DFT results

ZrBi<sub>2</sub>SrO<sub>6</sub> (R3, No. 146), Sb<sub>Bi</sub> (site 2 of 2), 1 in 8 by N12 → substitutional energy -0.15 eV
Ga<sub>2</sub>In<sub>2</sub>Ca(100) surface (I4/mmm, No. 139), 4.6 Å film by DFT (PBEsol) → specific surface energy 0.64 J m-2
ZrMgLi<sub>2</sub>Se<sub>4</sub> (P2/m, No. 10) by hybrid DFT (HSE06) → E<sub>f</sub> -1.47 eV atom⁻¹
CoNi3Al4 (C2/m), Cu substituting for Co, 1 in 4 by hybrid DFT (HSE06) (remark: doubtful: it includes the strain energy of another functional's geometry) → substitutional energy 0.78 eV